{"formula": "Fe3TeO8", "sg": "P2", "xc": "r2SCAN+U", "spontaneous polarisation [μC/cm²]": 102, "upper bound on the polarization switching barrier [meV atom⁻¹]": 226}